HSE06-D3(BJ)//r²SCAN+rVV10 gives gaseous AlFCl2 (remark: only r2SCAN+rVV10 has a lab check's verdict) a dimerization energy per dimer, negative if bound of -1.98 eV.

RPBE//r²SCAN+rVV10 predicts that gaseous GaBr3 (remark: only r2SCAN+rVV10 has a lab check's verdict) has a dimerization energy per dimer, negative if bound of -0.39 eV.